gaseous Hf(OiPr), name: isopropoxohafnium by ωB97X-D3(BJ) -> zero point energy (ZPE) 2.675 eV
gaseous Mo(cod)(CO)⁻, doublet, anion of: carbonyl(1,5-cyclooctadiene)molybdenum by ωB97X-D3(BJ) -> zero point energy (ZPE) 5.099 eV
gaseous GeH(NMe2)⁻, doublet, anion of: (dimethylamido)hydridogermanium by ωB97X-D3(BJ) -> zero point energy (ZPE) 2.365 eV
gaseous Ti(NH2)⁺, triplet, cation of: amidotitanium by ωB97X-D3(BJ) -> zero point energy (ZPE) 0.657 eV